First-principles data

hybrid DFT (HSE06) predicts that MoRh6Ga (P4/mmm) has a bulk modulus of 277 GPa. PET-MAD-S 1.6 (machine-learned potential) gives Sr8AsP5 (I-4) a bulk modulus of 44 GPa. PET-OMAD-S (machine-learned potential) predicts that La₂WMoC₃ (Cm, no. 8) has a bulk modulus of 127 GPa. DFT (PBEsol) predicts that NbMoAl₂ (P4mm, no. 99) has a bulk modulus of 156 GPa. DFT (PBEsol) gives Nb2W6Mo3 (C2/m) a bulk modulus of 284 GPa. BLYP predicts that Ca₃Mg₂In₂ (Immm, no. 71) has a bulk modulus of 29 GPa. MACE-MPA-0 (machine-learned potential) predicts that BaLa₂O₂ (I4/mmm, no. 139) has a bulk modulus of 34 GPa. DFT (PBEsol) gives Ba₂SrIn (I-4, no. 82) a bulk modulus of 15 GPa. MACE-MPA-0 (machine-learned potential) gives BiSbIn₂O₆ (R3, no. 146) a bulk modulus of 56 GPa. PET-MAD-S 1.6 (machine-learned potential) gives Mg₇Pt₂Au₂ (Imm2, no. 44) a bulk modulus of 72 GPa. MACE-MPA-0 (machine-learned potential) gives Ba₂LaFeO₆ (Fm-3m, no. 225) (remark: not the ground state) a bulk modulus of 105 GPa. MACE-MPA-0 (machine-learned potential) gives NbCr₆Sn₃Ge₃ (P3m1, no. 156) a bulk modulus of 129 GPa. DFT (PBEsol) predicts that ZnCdO4 (P21/c) has a bulk modulus of 138 GPa. MACE-MPA-0 (machine-learned potential) gives Co₁₀CuNi (Cm, no. 8) a bulk modulus of 193 GPa. DFT (r2SCAN) predicts that TiVN₂ (P4/mmm, no. 123) has a bulk modulus of 314 GPa. DFT (PBEsol) gives CaAuAgIn (F-43m) a bulk modulus of 72 GPa. DFT (PBEsol) gives HgZn3Se4 (Cm) a bulk modulus of 61 GPa. DFT (PBEsol) gives TiTa4Mo5 (P4/mmm) a bulk modulus of 232 GPa. DFT (r2SCAN) gives RbKMn₂Cl₆ (Cmmm, no. 65) a bulk modulus of 36 GPa. MACE-MPA-0 (machine-learned potential) gives CaH₂PbO₂Br₂ (Cm, no. 8) a bulk modulus of 26 GPa. DFT (PBEsol) gives NaLiMnBr₂Cl₂ (Pm, no. 6) a bulk modulus of 20 GPa. DFT (PBEsol) predicts that In₃SbS₆ (P2₁/m, no. 11) has a bulk modulus of 30 GPa. PET-MAD-S 1.6 (machine-learned potential) gives RaAs2O6 (P-31m) a bulk modulus of 106 GPa. PET-OMat-S (machine-learned potential) predicts that YLu₃As₂SbBi (Pm, no. 6) has a bulk modulus of 67 GPa. DFT (PBEsol) gives Ca3La2 (R-3m) a bulk modulus of 22 GPa. PET-OMat-S (machine-learned potential) predicts that BaMnAlIn₂ (P4/mmm, no. 123) has a bulk modulus of 48 GPa. Experiment gives LaTe (Fm-3m) a bulk modulus of 60.6 GPa. rev-vdW-DF2 predicts that rock-salt LaTe (Fm-3m) has a bulk modulus of 59 GPa. DFT (PBEsol) gives MgHgZn₄Te₆ (Cm, no. 8) a bulk modulus of 46 GPa. SevenNet-0 (machine-learned potential) predicts that Rh₂CoRu₅Ni₄ (Cm, no. 8) has a bulk modulus of 238 GPa. DFT (r2SCAN) gives Pt₄Ag₂Se₃S₃ (P3m1, no. 156) a bulk modulus of 66 GPa. PET-OMat-S+D3(BJ) (machine-learned potential) gives CuAgZnBr4 (P222) a bulk modulus of 24 GPa. DFT (r2SCAN) predicts that Al₂In₄N₄SbP (Cm, no. 8) has a bulk modulus of 109 GPa.